Simulation summary

Crystal  System  Method  Remark  Critical recoil energy [eV]  Ratio of threshold recoil energy to frozen-atom removal energy
(100) silicon substrate, originally bare with buckled dimers in a p(2×2) pattern, that has taken up 10.2 × 10¹⁴ Cl atoms cm⁻²  recoil ejection of SiCl3 from the surface, kick along the outward normal to the group SiCl3 as a whole, which has 1 Si-Si bond to the surface and whose Si lies 1.03 Å below the highest atom, 1.18 nm² cell at 0 K  r2SCAN molecular dynamics  this method missed its lab check on differences between elements' cohesive energies; the threshold for a recoil of one of its atoms alone could be quite different  3.23  1.25